First-principles data

Compound	Space group	Method	Enthalpy of formation [eV per atom]
La2Pd3AgP4	P-4m2, no. 115	r²SCAN	-0.97
C8H8ClIO	P21/c	r2SCAN+rVV10	-0.15
CsCmS2	R-3m, no. 166	r2SCAN+rVV10	-2.06
Rb4Ag2BiAs	Amm2, no. 38	r2SCAN+rVV10	-0.42
NiAuZn6	P4/mmm	r²SCAN	-0.14
Na2MgSiO4	Pna2_1, no. 33	r²SCAN	-2.67
V6MoFe5	Immm, no. 71	r²SCAN	-0.06
Sc2CuZn5	Cmcm, no. 63	r²SCAN	-0.26
Sr3RhC4	C2/m	r²SCAN	-0.23
Hg2CdGeF6	C2/m	r2SCAN+rVV10	-2.04
Sr2PtCu2	Immm, no. 71	r²SCAN	-0.37
RbTl2PaF8	I-4m2, no. 119	r²SCAN	-3.25